First-principles data

r2SCAN gives an O atom (bonded to 1 In, 1 Ga and 1 Zn; 3.90 Å from the defect) at an O vacancy (charge 0; the missing O was bonded to 1 In and 2 Zn; nearest metals Zn at 1.7 Å, Zn at 1.7 Å, In at 2.5 Å, Ga at 3.6 Å and Zn at 3.6 Å) in amorphous InGaZnO4 (cooled at 270 K/ps) (remark: such values missed their lab check; a learned potential made the glass) a ¹⁷O C_Q of 3.28 MHz and a quadrupolar asymmetry parameter ηQ of 0.54.